Calculated properties

H_i[0] in Ga2PSb (R3m) (28-atom cell, chemical potentials of the pure elements) was studied in MACE-MPA-0 (machine-learned potential), where its formation enthalpy equals 0.72 eV.